Computed values

Compound, Symmetry, Case, Functional, Remark, Result, experimental value
PdPt₆Zn₅ intermetallic, Immm, -, r2SCAN meta-GGA, -, field gradient Vzz (Pd) -0.99 ×10²¹ V/m²; field gradient's asymmetry (Pd) 0.31; quadrupole coupling size (Pd) 15.8 MHz; highest NQR line (Pd) 4.66 MHz, -
cobalt platinum germanide (CoPtGe₂), Pmc2₁, -, r2SCAN meta-GGA, -, field gradient Vzz (Pt) 13.7 ×10²¹ V/m²; field gradient's asymmetry (Pt) 0.36, -
copper mercury manganese selenide (Cu₂HgMnSe₄), I-42m, -, r2SCAN meta-GGA, -, field gradient Vzz (Hg) 0.25 ×10²¹ V/m²; field gradient's asymmetry (Hg) 0.00, -
Ga₂GeTe, I-42d, H interstitial defect (Hᵢ), HSE06 hybrid DFT, -, transition level above valence band (+1/-1) 0.60 eV; transition level below conduction band (+1/-1) 0.53 eV, -
NiRh, C2, -, r2SCAN+SOC, -, magnetic anisotropy constant 0.45 MJ/m³; magnetic anisotropy energy 0.035 meV per magnetic atom; magnetic anisotropy field 1.5 T; magnetic hardness parameter 0.97; bound on the energy product 119 kJ/m³, -
tungsten manganese boride (WMn₂B), Cmcm, -, r2SCAN+SOC, -, "orbital moments (spins along c, W) -0.021 μB; orbital moments (spins along c, Mn) 0.024 μB; orbital moments (spins along c, B) -0.002 μB; orbital moments (spins along a, W) -0.014 μB; orbital moments (spins along a, Mn) 0.030 μB; orbital moments (spins along a, B) -0.005 μB", -
tetragonal perovskite BaTiO₃, -, r2SCAN-optimized structure, G0W0 from PBE, -, calculated least direct gap 3.86 eV, "smallest direct gap 3.05 eV (298 K, optical absorption)"
copper iron scandium oxide (Cu₂FeScO₄), P-3m1, -, r2SCAN+SOC, -, "orbital moments (spins along [0.08 0.15 1], Fe) 0.025 μB; orbital moments (spins along [0.50 1 −0.01], Fe) 0.018 μB", -
potassium copper niobium sulfide (K₂CuNbS₄), Fddd, lattice parameters and atomic positions from r2SCAN+rVV10, G0W0 from HSE06, -, calculated least direct gap 3.94 eV, -
FeSn3(PO4)6, R3, -, r2SCAN+U shifted to the HSE06 gap, -, direct absorption at 589 nm 12 per μm, -
monolayer SnSe on Y(0001), -, -, r2SCAN+rVV10, the sheet didn't stay whole, spacing 2.031 Å, -
potassium protactinium neptunium selenide (K₂PaNpSe₄), P2/m, -, r2SCAN+rVV10, -, "electrons per atom (filled shells, Np 5f) 4.2; band centre from the Fermi level (filled shells, Np 5f) -1.38 eV; electrons per atom (filled shells, Se 4p) 4.7; band centre from the Fermi level (filled shells, Se 4p) -3.79 eV", -